Calculated properties

oxygen interstitial (O_i) in the vicinity of the bixbyite In2O3(001)–amorphous Al2O3 interface, 7.5 Å into the bixbyite In2O3 from interface 1, bonded to 1 In + 2 O at charge +2, bonded to 4 In at charge -2 by DFT-HSE06 (remark: one site in one model; this method missed its lab check) => isotropic hyperfine coupling constant A_iso of the 17O nucleus with the most spin density, charge state +1 -52.5 MHz